[r²SCAN+rVV10] bare α-quartz SiO2(0001), closed by siloxane bridges, etch step (*O)3SiF + HCl(g) → (*O)2SiClF + *OH (HCl breaking the Si-O back bond; once the site has reacted with 1 HF), 1.44 nm² cell: d(Si–Cl) of the new bond in the product = 2.03 Å, d(O–H) of the new bond in the product = 0.96 Å